Computed values

Formula; Symmetry; Method; Remark; Energy of formation [eV per atom]
tetragonal Ir2PtNiAl4; P4mm; BLYP; doubtful: it includes the strain energy of another functional's geometry; -0.84
tetragonal MgPd5Ag4; P4/mmm; PBEsol; -; -0.17
trigonal LaScPd2Ga2; P-3m1; PET-MAD-S 1.6 (machine-learned potential); -; -0.91
rhombohedral Zr3Ti5N8; R-3m; r2SCAN+SOC; doubtful: it includes the strain energy of another functional's geometry; -1.90
tetragonal Ga2SiSe; I-42d; PBEsol; -; -0.22
CaCu3Si3GeO12; R-3; MACE-MPA-0 (machine-learned potential); -; -1.96
tetragonal Zr5TiSi4; P4/m; PET-OMAD-S (machine-learned potential); -; -0.94
tetragonal Y4Cu4O4Se3S; I4mm; r2SCAN; -; -2.21
CsKSnF6; P3m1; PBEsol; -; -2.75
Ti3Ta3Ge4; Amm2; LDA; doubtful: it includes the strain energy of another functional's geometry; -0.59
monoclinic Ta3Mo8; C2/m; r2SCAN; -; -0.14
orthorhombic HfAuN; Pmmn; r2SCAN+SOC; -; -1.25